Computed values

Crystal	Symmetry	Method	Remark	Calculated band gap [eV]
Sn2Cd3SeTe4	R3m	r2SCAN+rVV10	doubtful: the cell's symmetry or starting geometry may have kept it from a lower structure	0.00
Sn4ZnCo2	R-3m	HISS	-	0.00